Computed values

monoclinic HfO2(010) film with W(110) top and bottom electrodes and 5.6 × 10¹⁴ cm⁻² of extra oxygen, model's only W atom bonded to nine W and one O in the electrode in a stack
functional: PBEsol on r²SCAN geometries
remark: atoms' shifts narrowly missed their lab check; one small model of the interface
W 4f binding-energy shift in the initial-state approximation with respect to the mean peak position in the electrode interior: 0.06 eV